Formula; System; Theory; Remark; Mo-H bond distance [Å]; Mo-O bond distance [Å]; Minimum Mo–Mo bond length [Å]; Maximum bond distance r_max(Mo–Mo) [Å]
Mo(110), with half a layer of O in threefold hollows (2×1); "surface Mo atom (bonded to H, O and 10 Mo; 1.1 Å below the adsorbate-free surface's top heavy atom) beside reacted GeH4 (split into GeH3 (on Mo) and H (on Mo)), coverage 0.89 per nm²"; r²SCAN+rVV10; other products may be lower; 1.88; 2.03; 2.64; 3.19